{"formula": "In2Ga2N3As", "sg": "Pmm2", "case": "+0.5% biaxial strain in the (100) plane", "xc": "PBEsol", "E_strained − E_unstrained [meV/atom]": 0.491, "mean in-plane normal stress in the tension-positive convention [GPa]": 1.031}
{"formula": "HfZr2N3", "sg": "P-3m1", "case": "(0001)-plane biaxial strain: +2%, cell clamped out of plane", "xc": "SevenNet-0 (machine-learned potential)", "E_strained − E_unstrained [meV/atom]": 16.95, "mean in-plane normal stress in the tension-positive convention [GPa]": 10.78}
{"formula": "HfSnSi2O8", "sg": "Pm", "case": "(001)-plane biaxial strain: +3%, cell clamped out of plane", "xc": "CHGNet 0.3.0+D3(BJ) (machine-learned potential)", "E_strained − E_unstrained [meV/atom]": 27.12, "mean in-plane normal stress in the tension-positive convention [GPa]": 13.65}
{"formula": "Ga2AlAs3", "sg": "Imm2", "case": "+1.5% biaxial strain in the (001) plane", "xc": "PET-OMat-S (machine-learned potential)", "E_strained − E_unstrained [meV/atom]": 3.381, "mean in-plane normal stress in the tension-positive convention [GPa]": 1.497}
{"formula": "SnSiO4", "sg": "P6_3", "case": "-1% isotropic strain within the (0001) plane", "xc": "PBE", "E_strained − E_unstrained [meV/atom]": 0.731, "mean in-plane normal stress in the tension-positive convention [GPa]": -0.508}
{"formula": "Au2Pb", "sg": "Fd-3m", "case": "+3.6% biaxial strain in the (110) plane", "xc": "SevenNet-0 (machine-learned potential)", "E_strained − E_unstrained [meV/atom]": 10.90, "mean in-plane normal stress in the tension-positive convention [GPa]": 2.172}
{"formula": "C15 TiCo2", "sg": "Fd-3m", "case": "-3% uniaxial strain along [001]", "xc": "optB88-vdW", "remark": "doubtful: it includes the strain energy of another functional's geometry", "E_strained − E_unstrained [meV/atom]": 11.89}
{"formula": "HfZr2NbN4", "sg": "Cmmm", "case": "+1.5% isotropic strain within the (001) plane", "xc": "PET-OMAD-S (machine-learned potential)", "E_strained − E_unstrained [meV/atom]": 7.488, "mean in-plane normal stress in the tension-positive convention [GPa]": 6.825}